Computed values

DFT (LDA) run on polar orthorhombic Hf0.5Zr0.5O2 (space group 29) with cation-site Sc at 6.25% and compensating O vacancies on 1.56% of the O sublattice, (001) thin film under +2% biaxial strain, one quasirandom Hf15Zr15Sc2O63 supercell (remark: not checked against measurements) finished: lattice constant a = 5.291 Å, lattice constant b = 5.096 Å, lattice constant c = 4.960 Å
r²SCAN + dilute-defect thermodynamics run on Al8Mo3 in #12, vacant molybdenum site, Wyckoff multiplicity 4, point symmetry C_s, monoclinic angle β = 101° (remark: this method missed its lab check on diffusion in compounds; uses lower magnetic states in which it wasn't relaxed) finished: effective (Arrhenius) formation energy at 300 °C (stoichiometric crystal) = 2.22 eV, effective (Arrhenius) formation energy at 300 °C (0.2 at.% excess Al) = 0.67 eV, effective (Arrhenius) formation energy at 300 °C (0.2 at.% excess Mo) = 3.60 eV
transition-state theory on HSE06-D3(BJ)//r²SCAN+rVV10 with a ωB97M-V cluster correction run on α-cristobalite SiO2(101) with 4.9 single silanols per nm², etch step (*O)2Si(OH)2 + HCOOH(g) → (*O)Si(OCHO)(OH)2 + *OH (HCOOH breaking the Si-O back bond; once the site has reacted with 1 H2O), 1.63 nm² cell (remark: r2SCAN+rVV10 missed its lab check on barriers) finished: log10 of the rate of crossing the barrier in s⁻¹ (from the gas at 1 Torr, per free site, 250 °C) = -6.2, log10 of the rate of crossing the barrier in s⁻¹ (from the gas at 1 Torr, per free site, 600 °C) = -3.5, log10 of the rate constant of crossing the barrier in s⁻¹ (from the adsorbed state, 25 °C) = -11.8, log10 of the rate constant of crossing the barrier in s⁻¹ (from the adsorbed state, 250 °C) = -1.5, log10 of the rate constant of crossing the barrier in s⁻¹ (from the adsorbed state, 600 °C) = 3.9
DFT (LDA) run on rutile TiO2 supercell (8 formula units) with 1 Lu substituting for Ti and 1 F for O, lowest-energy configuration found, zero stress, space group Imm2, ideal rutile axes a ≤ b (remark: not checked against measurements) finished: lattice constant a = 4.595 Å, lattice constant b = 4.595 Å, lattice constant c = 2.988 Å, volume per formula unit = 31.53 Å³, largest deviation of a cell angle from 90° = 1.5 degrees
r²SCAN+rVV10 run on cation-codoped polar orthorhombic Hf0.5Zr0.5O2 containing La (3.12% of cation sites) and Ta (3.12% of cation sites), all stresses relaxed to zero, one SQS model Hf15Zr15LaTaO64, homogeneous (not domain-wall) switching with polar and spacer layers swapped (remark: not checked against measurements) finished: energy of the reversed state relative to the start, with the dopants left in place = -0.4 meV per formula unit, spontaneous polarization (half the charge switched along c) = 52.7 μC/cm²
HSE06 on r²SCAN geometries run on In-Ga-Zn oxide (amorphous, 1:1:2 metal atomic ratio), O vacancy (charge +1; the missing O was bonded to 2 In, 1 Ga and 1 Zn; nearest metals Ga at 1.9 Å, In at 2.1 Å, Zn at 2.5 Å, In at 2.7 Å and Ga at 3.0 Å) (remark: not checked against measurements; a learned potential made the glass; this form is never the stable one in HSE06) finished: standard deviation of the whole ESR pattern from In, Ga and H hyperfine splittings = 98.8 mT, standard deviation of the whole ESR pattern from In, Ga and H hyperfine splittings (without the nucleus that adds most) = 44.9 mT, participation ratio of the spin (as a share of a cell of about 160 atoms) = 0.065
PBEsol on rescaled r²SCAN geometries (VASP) run on elemental silicon in #227, Sb substituting for Si at the (111) coherent twin boundary, defect charge of +1 (remark: not checked against measurements) finished: segregation energy (on the site nearest the fault plane, negative if bound) = -0.045 eV
transition-state theory on rev-vdW-DF2//r²SCAN+rVV10 run on clean Mo(110), reaction MoOCl4 → MoCl4* + O* at a full inhibitor layer of 3-hexyne (bound by hexyne → C6H9* + ½ H2; 3.3 per nm²), in-plane cell area 1.54 nm², pressure of the gas 10 Pa (remark: not checked against measurements; from a constrained structure, not a true saddle; the adsorbed precursor is ionized, so this holds only at about one per cell; with estimated vibrations) finished: log10 of the rate constant of the reaction from the adsorbed state in s⁻¹ (400 °C) = 9.8, log10 of the forward rate per site in s⁻¹, ignoring the reverse reaction (400 °C) = 4.1
DFT (LDA) run on Si/Sn co-doped tetragonal ZrO2 (P42/nmc) with 6.25% Si and 6.25% Sn on the cation sites, relaxed lattice parameters and positions (zero stress), one Zr28Si2Sn2O64 SQS, no configurational averaging (remark: not checked against measurements; the cell is held, and may deform if free) finished: mean optical permittivity = 5.39
DD-r²SCAN run on 4H-carborundum in #186, vacancy–vacancy defect pair (Va_C–Va_Si), hk configuration, Si(h) and C(k) sites, total magnetic moment 1 μ_B for q = +1 and 2 μ_B for q = 0 (remark: the spin is unsure; may be a broken-symmetry spin state) finished: mass-weighted displacement ΔQ between the charge states (+1/0) = 0.72 amu^½ Å, largest displacement of an atom between the charge states (+1/0) = 0.07 Å
transition-state theory on r²SCAN+rVV10 run on clean Pt(111), reaction [C2H4O]H* + MoO2Cl2 → [C2H4O]MoO2Cl* + HCl at a full inhibitor layer of ethanol (bound by EtOH → C2H5O* + ½ H2; 4.2 per nm²), less one molecule per cell,, in-plane cell area 1.67 nm², pressure of the gas 10 Pa (remark: not checked against measurements; a higher saddle may lie on the way; a lower path may exist; an unconfirmed saddle; with estimated vibrations) finished: Arrhenius activation energy of the reaction from the adsorbed state (400 °C) = 1.15 eV, log10 of the prefactor of the reaction from the adsorbed state in s⁻¹ (400 °C) = 13.2, log10 of the rate constant of the reaction from the adsorbed state in s⁻¹ (400 °C) = 4.6, log10 of the reverse rate constant in s⁻¹ (400 °C) = 10.1, log10 of the reaction probability per collision (400 °C) = -4.9
DFT-r2SCAN run on amorphous Ga-Zn oxide (Ga:Zn = 1:1), O atom (bonded to 3 Ga; 3.14 Å from the defect) at an O vacancy (charge +2; the missing O was bonded to 2 Ga and 1 Zn; nearest metals Zn at 2.7 Å, Ga at 2.7 Å, Ga at 3.1 Å, Zn at 3.7 Å and Ga at 3.8 Å) (remark: not checked against measurements; a learned potential made the glass; without the cell's charged background, about 0.2 eV higher per unit of positive charge; with the core hole its sign may differ) finished: initial-state O 1s binding-energy shift (relative to its element's mean in the defect-free film) = 0.18 eV, initial-state O 1s binding-energy shift (relative to the same atom without the defect) = -0.07 eV